tetragonal Rb2Cd2SbBi (space group P4mm, no. 99); MVS; CBM effective mass: 0.20 m0
alpha-AgGaO2 (space group R-3m), -0.8% uniaxial strain along [0001]; DFT (PBEsol); CBM effective mass: 0.34 m0